γ-titanium aluminide [P4/mmm]
functional: DFT-PBE
K0: 114 GPa
experiment: TiAl (γ, P4/mmm): bulk modulus 110 GPa (298 K)